Simulation summary

compound, system, method, remark, local spin population from Voronoi analysis [electrons]
diamond cubic Si, "Au on a lattice site adjacent to B on a lattice site, charge 0, spin 1, about C1 symmetry, nucleus: Si with 4 Si at 2.35 to 2.39 Å, 3.6 Å from the atom with the most spin", DD-PBE0 on HSE06 geometries, the ground state is unsure, 0.045